Simulation summary

extra Ag atom in fluorosilicate glass (SiOF) with 7% F, charge state +1, averaged over the lowest-energy site in each cell
functional: DFT (r2SCAN)
remark: this method missed its lab check; the glass is a bond-switching model
distance from Ag to its nearest atom: 2.37 Å